First-principles data

KScTi<sub>2</sub>O<sub>6</sub> (No. 123) by GW (G₀W₀@PBE) → computed smallest direct gap 3.261 eV
HfVTiN<sub>3</sub> (No. 156) by SCAN → density of states within about 0.2 eV of the Fermi level 0.464 states/eV per atom
FeNi<sub>3</sub>B<sub>4</sub> (No. 8) by SevenNet-0 (machine-learned potential) → formation energy -0.3 eV/atom
Hf<sub>2</sub>Zr<sub>2</sub>WC<sub>5</sub> (No. 166), +1% (0001) biaxial strain, out-of-plane dimension fixed by DFT (PBE) → density of states within about 0.2 eV of the Fermi level 0.228 states/eV per atom
TaNb3N4 (Pm), +1% uniaxial strain along [010] by DFT (r2SCAN) → density of states within about 0.2 eV of the Fermi level 0.265 states/eV per atom
Na<sub>3</sub>TlNi<sub>4</sub>F<sub>12</sub> (No. 38) by PBE+U → lattice constant a 7.976 Å, lattice constant b 7.884 Å, lattice constant c 7.994 Å
lead monoxide (PbO), two-dimensional crystal, under an in-plane biaxial strain of +0.5% by DFT (LDA) → electron effective mass 0.37 m_e
SnSi<sub>5</sub>Ge<sub>6</sub> (No. 156) by MS2 (remark: doubtful: it includes the strain energy of another functional's geometry) → formation energy 0.1 eV/atom